(110)-oriented silicon with hydrogen surface termination outside the reaction site, band of the bend of SiH bonded to three Si (4 modes per cell) at the reacting site after the step SiH3Cl(g) → SiH3* + Cl* (at two bonded surface atoms (bare Si and bare Si)), cell area 1.3 nm²; GGA-PBEsol (remark: the product may have lower forms); harmonic freq. (intensity-weighted avg.): 597 1/cm